PBEsol on r2SCAN+rVV10 geometries run on a free-standing (100) film of 6 cation layers cut from polar orthorhombic (Pca21) HfO2, polar axis c, 1×2 cell, bare, doped with 2 Y for Hf and 1 O vacancy per 51 Å² cell, dopants in the middle layers (remark: not checked against measurements; the doped film is only metastable) finished: dopant solution energy (bixbyite Y₂O₃ consumed, monoclinic HfO₂ formed) = 0.634 eV per Y, absolute difference in vacuum-level step between the doped and undoped films = 0.38 eV
one-shot HSE06 on r2SCAN+rVV10 orbitals and geometries run on a free-standing (-111) film of 6 cation layers cut from monoclinic (P21/c) ZrO2, bare, doped with 2 Y for Zr and 1 O vacancy per 44 Å² cell, dopants in the outermost cation layer (remark: not checked against measurements) finished: dopant solution energy (bixbyite Y₂O₃ consumed, monoclinic ZrO₂ formed) = -0.299 eV per Y
r2SCAN on r2SCAN+rVV10 geometries run on a free-standing (01-12) film of 8 cation layers cut from α (corundum, R-3c) Al2O3, indexed on a 4.8 × 4.8 × 13.0 Å cell, 2×2 cell, bare, doped with 1 Y for Al per 97 Å² cell, dopants in the outermost cation layer (remark: not checked against measurements) finished: solution energy (taking up bixbyite Y2O3 and giving off corundum) = 0.058 eV per Y, doping-induced change in the vacuum level difference (dopant-side surface minus opposite surface) = -0.97 eV
r2SCAN on r2SCAN+rVV10 geometries run on vacuum-separated Hf₀.₅Zr₀.₅O₂ (100) slab containing 6 cation planes and constructed from the non-centrosymmetric orthorhombic structure (space group Pca2_1), polar axis c, Hf and Zr in alternate planes, 1×2 cell, bare, doped with 2 Y for Hf and 1 O vacancy per 51 Å² cell, dopants in the middle layers (remark: not checked against measurements; the doped film is only metastable) finished: dopant solution energy (bixbyite Y₂O₃ consumed, monoclinic HfO₂ formed) = 0.624 eV per Y